Q: What does DFT (r2SCAN) give for a neutral missing barium atom (next to 4 Ga and 8 Pt) in Ba$_2$Pt$_3$Ga in Pmm2 (24-atom supercell, elemental reference states)?
A: The ΔE$_f$ is 3.79 eV.

Q: What does PBEsol+D3 give for the (11$\bar{2}$0) face of CsAuF$_6$ (cesium hexafluoroaurate(V)) in R$\bar{3}$m (4.0 Å thick film)?
A: The surface energy per unit area is 0.23 J/m².

Task: estimate the DFT (r2SCAN) result for HfZrTiNi$_4$AsP$_3$ in Pm.
Answer: ΔH$_f$ -1.00 eV/atom

Task: estimate the DFT (PBEsol) result for the (110) face of Rh$_3$NiGa$_2$ in P4/mmm (4.2 Å thick film) (remark: doubtful).
Answer: density of states N(E) averaged over approximately E$_F$ ± 0.2 eV 1.024 states/eV per atom

Task: estimate the DFT (PBEsol) result for strontium at the potassium position in KPtF$_6$ (potassium hexafluoroplatinate(V)) in R$\bar{3}$m (doped with 12.5% strontium).
Answer: density of states N(E) averaged over approximately E$_F$ ± 0.4 eV 0.901 states/eV per atom

Task: estimate the DFT (r2SCAN) result for the (100) surface of W2TiVO8 in Imm2 (10.1 Å film).
Answer: net magnetization 0.07 Bohr magnetons per atom

Task: estimate the PET-OMat-S (machine-learned potential) result for Co$_5$Si in P4/mmm.
Answer: ΔH$_f$ -0.14 eV/atom

Task: estimate the HSE06+D3 result for arsenic at the sulfur position (site 2 of 3) in Si$_2$S$_3$Se in Cm (substitution level 1/24).
Answer: theoretical width of the largest electronic gap close to E$_F$ 1.749 eV, theoretical energy of the lowest unoccupied state relative to the highest occupied state 1.749 eV, total magnetic moment per cell 1 Bohr magnetons and largest on-site spin moment 0.374 Bohr magnetons